DFT results

[DFT (r2SCAN)] a Ga dangling bond (backed by three N) near the interface of SiO2 on the polar faces of GaN, 0.7 Å into the GaN from interface 1, the Ga face, (0001), of GaN against SiO2, total charge 0, reaction: among the atoms of Ga• + HCl, a step that breaks O-H and forms Ga-Cl (remark: one path at one site in one model; a more direct path may be much lower; a doubtful saddle; no saddle lies above both ends; not checked against measurements): transition-state energy, E_TS, with the bare neutral dangling bond and HCl in the gas phase as the energy zero = 0.53 eV
[DFT (r2SCAN)] near-interface Si dangling bond with three N back-bonds at Si3N4 on both polar faces of Al0.25Ga0.75N, 1.0 Å into the amorphous Si3N4 from interface 2, the N face, (000-1), of Al0.25Ga0.75N against Si3N4, total charge 0, reaction: among the atoms of Si• + HCl, a step that breaks N-Si and Si-H and forms N-H and Si-Cl (remark: one path at one site in one model; a more direct path may be much lower; not checked against measurements): transition-state energy, E_TS, with the bare neutral dangling bond and HCl in the gas phase as the energy zero = 1.15 eV
[hybrid DFT (HSE06)] near-interface Ga dangling bond with three N back-bonds at SiO2 on both polar faces of Al0.25Ga0.75N, 0.6 Å into the Al0.25Ga0.75N from interface 1, the metal face, (0001), of Al0.25Ga0.75N against SiO2, total charge 0, reaction: Ga• + HCl → Ga-Cl + H (remark: one path at one site in one model; the released atom ends up bonded, not free; an end point may not be fully relaxed; may include a change elsewhere in the stack; more than one step, with one saddle converged; not checked against measurements): transition-state energy, E_TS, with the bare neutral dangling bond and HCl in the gas phase as the energy zero = 0.97 eV